Crystal & Symmetry & Method & Lattice parameter a [Å] & Lattice constant b [Å] & Cell length c [Å] \\
\hline
ordered In₀.₇₅Al₀.₂₅As & Pmm2 & DFT-PBE & 4.282 & 8.581 & 6.053 \\